Cs₂BaBr₄ [I4̄2d]; a learned potential, quasi-harmonic to first order, on a structure that the potential relaxed and DFT didn't; αL (directional avg., 300 K, ML potential) 36.1 ppm/K; mean Grüneisen constant at room temperature using a machine-learned force field 2.07; thermal pressure coefficient at room temperature from a machine-learning potential 2.23 MPa/K; αa(300 K) from a machine-learned interatomic potential 24.6 ppm/K; b-axis CTE at room temperature (ML potential) 24.6 ppm/K; αc (300 K, MLIP) 59.1 ppm/K